First-principles data

Within PBEsol at r2SCAN's lattice, B on Si's site next to C on Si's site in 3C-SiC (F-43m) (3C polytype, charge +1, Cs symmetry, local vibrational mode: the highest of 6, mainly a stretch of C-C) (remark: the structure may be metastable in r2SCAN) is found to have a harmonic frequency of 1018 1/cm.
The band of the N-H stretch of NH bonded to two Si (one mode per cell) at the reacting site after the step N-H* + Hf(OMe)4 → N-Hf(OMe)3* + MeOH on β-Si3N4(0001) with NH2 and NH coverages of 6.0 and 6.0 nm⁻² (supercell cross-section 1.5 nm²) was studied in r2SCAN+rVV10 (remark: such values missed their lab check in r2SCAN+rVV10; the product may have lower forms), where its harmonic vibrational frequency equals 3510 1/cm, its anharmonic wavenumber ν̃_anh (Morse approximation) equals 3351 1/cm and its harmonic frequency with H replaced by D equals 2564 1/cm.
Within PBEsol at r2SCAN's lattice, sulfur on the nitrogen site next to zinc on the gallium site in GaN (charge 0, Cs symmetry, local vibrational mode: the 3rd highest of 3, in a phonon gap) (remark: its lab check passed, but had no case like this) is found to have a harmonic frequency of 375 1/cm.
Within rev-vdW-DF2, the band of the symmetric C-H stretch of CH3 bonded to O (3 modes per cell) at the reacting site before the step O-H* + O-Hf(OMe)3* → (O)2Hf(OMe)2* + MeOH (earlier: Hf(OMe)4 monomer binds at O-H and loses OMe as MeOH) on amorphous SiO2 with 4.1 OH per nm² (1.5 nm² cell) (remark: such values missed their lab check in r2SCAN+rVV10; one small patch, and a learned potential made the glass) is found to have an intensity-weighted harmonic frequency ΣI_iω_i/ΣI_i of 2903 1/cm.